Simulation summary

PBEsol predicts that the solute Al on the (111) surface of cobalt metal [Fm-3m, #225] (unreconstructed vicinal (332) surface, close-packed B-type steps (triangular microfacet), terrace width 11.3 Å, one Al atom per 7.3 Å of step length) (remark: the same calculation in r2SCAN+rVV10 missed its lab check) has an E_terrace − E_step (total energies at the most stable site of each kind, positive if the step is preferred) of 0.09 eV, a step energy change Δβ per unit length (Al moved from terrace to step) of -13 meV/Å, a log10 of the step-to-terrace site occupancy ratio (most stable site of each, dilute Boltzmann estimate at 25 °C) of 1.6, a log10 of the step-to-terrace site occupancy ratio (most stable site of each, dilute Boltzmann estimate at 200 °C) of 1.0 and a log10 of the step-to-terrace site occupancy ratio (most stable site of each, dilute Boltzmann estimate at 400 °C) of 0.7.

r2SCAN+rVV10 on rescaled PBEsol geometries predicts that adsorbed atomic Si on the (111) surface of copper [Fm-3m, #225] (unreconstructed vicinal (332) surface, close-packed B-type steps (triangular microfacet), terrace width 11.7 Å, one Si atom per 7.6 Å of step length) (remark: this method missed its lab check) has an E_terrace − E_step (total energies at the most stable site of each kind, positive if the step is preferred) of 0.90 eV, a step energy change Δβ per unit length (Si moved from terrace to step) of -119 meV/Å, a log10 of the step-to-terrace site occupancy ratio (most stable site of each, dilute Boltzmann estimate at 25 °C) of 15.2, a log10 of the step-to-terrace site occupancy ratio (most stable site of each, dilute Boltzmann estimate at 200 °C) of 9.6 and a log10 of the step-to-terrace site occupancy ratio (most stable site of each, dilute Boltzmann estimate at 400 °C) of 6.7.

RPBE on rescaled PBEsol geometries gives adsorbed atomic H on the (100) surface of titanium(III) nitride [Fm-3m, #225] ((501) vicinal without reconstruction, 10.5 Å wide terraces separated by steps running along [010], H–H spacing 8.4 Å parallel to the steps) (remark: the same calculation in r2SCAN+rVV10 missed its lab check; a single point with large forces left, so relaxing it would change the energy) an E_terrace − E_step (total energies at the most stable site of each kind, positive if the step is preferred) of 0.90 eV, a step energy change Δβ per unit length (H moved from terrace to step) of -105 meV/Å, a log10 of the step-to-terrace site occupancy ratio (most stable site of each, dilute Boltzmann estimate at 25 °C) of 15.2, a log10 of the step-to-terrace site occupancy ratio (most stable site of each, dilute Boltzmann estimate at 200 °C) of 9.6 and a log10 of the step-to-terrace site occupancy ratio (most stable site of each, dilute Boltzmann estimate at 400 °C) of 6.7.

PBEsol predicts that the solute Ag on the (110) surface of wolfram [Im-3m, #229] ((5 4 -1) vicinal without reconstruction, 11.6 Å wide terraces separated by steps running along [1-11], Ag–Ag spacing 8.2 Å parallel to the steps) (remark: the same calculation in r2SCAN+rVV10 missed its lab check) has an E_terrace − E_step (total energies at the most stable site of each kind, positive if the step is preferred) of 0.43 eV, a step energy change Δβ per unit length (Ag moved from terrace to step) of -52 meV/Å, a log10 of the step-to-terrace site occupancy ratio (most stable site of each, dilute Boltzmann estimate at 25 °C) of 7.2, a log10 of the step-to-terrace site occupancy ratio (most stable site of each, dilute Boltzmann estimate at 200 °C) of 4.6 and a log10 of the step-to-terrace site occupancy ratio (most stable site of each, dilute Boltzmann estimate at 400 °C) of 3.2.